CrMgN2 (R-3m) by r²SCAN → incompressibility 212 GPa
2H-TaLiSe2 (P6_3/mmc) by r²SCAN → incompressibility 73 GPa
ZnRh2Hf (Fm-3m) by r²SCAN → incompressibility 201 GPa
DyCaS2 (Fd-3m) by GGA-PBEsol → incompressibility 82 GPa
Ga7Ni11Nb2 (P-3m1) by r²SCAN → incompressibility 188 GPa
Ruddlesden–Popper NiK2F4 by r²SCAN+U → incompressibility 55 GPa [lab value: bulk modulus 56.3 GPa (powder, 298 K, high-pressure XRD)]
IrAlSi (F-43m) by GGA-PBEsol → incompressibility 178 GPa
KNaHg2Bi2 (P-4m2) by r²SCAN → incompressibility 32 GPa